Simulation summary

| formula | space group | functional | remark | highest optical phonon frequency at Γ [cm-1] |
|---|---|---|---|---|
| PtPd | P-6m2, hexagonal | DFT-PBEsol | without LO-TO splitting | 208 |
| Heusler TiPd2In | - | PET-OMAD-S (machine-learned potential) | without LO-TO splitting | 182 |